Calculated properties

Compound, System, Functional, Remark, Result
pair of neutral S and I atoms in vacuum, "lowest electronic state found, relative to the separated-atom limit", scalar-relativistic CCSD(T), not checked against measurements, two-body interaction energy at 0.4 Å separation 2834.7 eV; two-body interaction energy at 0.5 Å separation 1548.2 eV; two-body interaction energy at 0.6 Å separation 923.8 eV; two-body interaction energy at 0.7 Å separation 556.4 eV; two-body interaction energy at 0.8 Å separation 348.1 eV; two-body interaction energy at 0.9 Å separation 228.6 eV
pair of neutral Fe and Ga atoms in vacuum, "lowest electronic state found, relative to the separated-atom limit", scalar-relativistic r2SCAN, not checked against measurements, two-body interaction energy at 0.25 Å separation 8514.9 eV; two-body interaction energy at 0.3 Å separation 5524.7 eV; two-body interaction energy at 0.35 Å separation 3795.0 eV; two-body interaction energy at 0.4 Å separation 2590.5 eV; two-body interaction energy at 0.45 Å separation 1779.0 eV; two-body interaction energy at 0.5 Å separation 1254.9 eV
pair of neutral Ir and Hg atoms in vacuum, "lowest electronic state found, relative to the separated-atom limit", scalar-relativistic PBE0, "not checked against measurements; lacks spin-orbit coupling, which matters here", two-body interaction energy at 1.2 Å separation 143.2 eV; two-body interaction energy at 1.3 Å separation 93.27 eV; two-body interaction energy at 1.4 Å separation 60.89 eV; two-body interaction energy at 1.5 Å separation 39.79 eV; two-body interaction energy at 1.6 Å separation 25.87 eV; two-body interaction energy at 1.8 Å separation 10.57 eV
pair of neutral Y and Lu atoms in vacuum, "lowest electronic state found, relative to the separated-atom limit", scalar-relativistic r2SCAN, not checked against measurements, two-body interaction energy at 0.8 Å separation 565.0 eV; two-body interaction energy at 0.9 Å separation 347.6 eV; two-body interaction energy at 1 Å separation 217.0 eV; two-body interaction energy at 1.1 Å separation 137.8 eV; two-body interaction energy at 1.2 Å separation 89.35 eV; two-body interaction energy at 1.3 Å separation 58.13 eV
free pair of neutral nickel atoms, "lowest electronic state found, relative to the separated-atom limit", scalar-relativistic CCSD(T), not checked against measurements, two-body interaction energy at 0.6 Å separation 624.6 eV; two-body interaction energy at 0.7 Å separation 354.1 eV; two-body interaction energy at 0.8 Å separation 212.6 eV; two-body interaction energy at 0.9 Å separation 127.2 eV; two-body interaction energy at 1 Å separation 75.72 eV; two-body interaction energy at 1.1 Å separation 44.89 eV
pair of neutral Ru and W atoms in vacuum, "lowest electronic state found, relative to the separated-atom limit", scalar-relativistic r2SCAN, not checked against measurements, two-body interaction energy at 0.35 Å separation 10809.6 eV; two-body interaction energy at 0.4 Å separation 7394.5 eV; two-body interaction energy at 0.45 Å separation 5142.2 eV; two-body interaction energy at 0.5 Å separation 3616.7 eV; two-body interaction energy at 0.6 Å separation 1926.1 eV; two-body interaction energy at 0.7 Å separation 1096.0 eV
pair of neutral Hg and Bi atoms in vacuum, "lowest electronic state found, relative to the separated-atom limit", scalar-relativistic PBE0, "not checked against measurements; lacks spin-orbit coupling, which matters here", two-body interaction energy at 1.2 Å separation 179.5 eV; two-body interaction energy at 1.3 Å separation 117.8 eV; two-body interaction energy at 1.4 Å separation 76.99 eV; two-body interaction energy at 1.5 Å separation 50.51 eV; two-body interaction energy at 1.6 Å separation 33.21 eV; two-body interaction energy at 1.8 Å separation 14.35 eV
pair of neutral Li and Sb atoms in vacuum, "lowest electronic state found, relative to the separated-atom limit", scalar-relativistic LDA, not checked against measurements, two-body interaction energy at 1.4 Å separation 6.938 eV; two-body interaction energy at 1.5 Å separation 4.778 eV; two-body interaction energy at 1.6 Å separation 3.237 eV; two-body interaction energy at 1.8 Å separation 0.739 eV; two-body interaction energy at 2 Å separation -0.695 eV; two-body interaction energy at 2.2 Å separation -1.550 eV